Calculated properties

crystal, symmetry, system, theory, result
Ba2CuO2Br, R-3m, -, r²SCAN+rVV10, self-trapped hole level depth 1.03 eV; STH binding energy 0.45 eV
SnTa8, "Immm, no. 71", -, r2SCAN meta-GGA, elongation of the equilibrium crystal shape 1.1; ECS flatness 1; Wulff area fraction of the main facet family 28 %; mean surface energy of the equilibrium morphology 2.32 J/m^2; ΔE_f (5 nm particle) 0.321 eV atom⁻¹; sphericity of the Wulff shape 0.95
thortveitite-type Cd2As2O7, -, -, "an optimally tuned hybrid (PBE-based, with a spin-orbit correction)", min. direct gap minus E_g (optimally tuned hybrid DFT) 0.51 eV
GaFe14Mn, "Cmmm, no. 65", -, r2SCAN meta-GGA, formation energy 0.0 eV atom⁻¹
Ni2NbB2, "Pmmn, no. 59", (110) facet, r2SCAN meta-GGA, work function φ 4.6 eV
SrGeTeO6, P312, -, "derived from HSE06, and from the study of doping limits (r²SCAN, against HSE06's band edges)", doping-limit window width 2.84 eV
Rh3Ca2, "Cmce, no. 64", -, r2SCAN meta-GGA, volume 20 A^3/atom
CdAg2SiSe4, "I-42m, no. 121", -, HSE06+D3, formation energy -0.4 eV atom⁻¹